With PBEsol, we obtain for Cu3Au-type Sc3In a transport electron phonon coupling (carriers by spin, minority) of 0.21.

With PBEsol, we obtain for Fe5Ge (No. 164) a transport electron phonon coupling (carriers by spin, minority) of 0.43.

With PBEsol, we obtain for Gd5Fe2B6 (R-3m) a transport electron phonon coupling (carriers by spin, minority) of 0.14.